Computed values

harmonic transition-state theory on RPBE//rev-vdW-DF2 gives the reaction Ru(CH2CHCH2)2(cod)* → Ru(CH2CHCH2)(CH2CCH2)(cod)* + H* on Ru(0001) precovered with 1.9 CH2CHCH2 per nm² (1.59 nm² cell, cod: 1,5-cyclooctadiene) (remark: any barrier to entering the layer is left out; may be too fast, as any rise to the separated fragments isn't counted) a log10 of the reactive uptake coefficient at 300 °C, excluding site blocking by the layer of -15.8.